First-principles data

Crystal; Symmetry; Theory; Bulk modulus B [GPa]
Nb5Ru; P4/mmm, No. 123; PET-OMat-S (machine-learned potential); 192
Sr4CdInSnSi; Cm, No. 8; PET-OMAD-S (machine-learned potential); 31
InGeS3; P-31m, No. 162; PBEsol+D3(BJ); 42
Pt7Ni4; P-1, No. 2; DFT-PBEsol; 257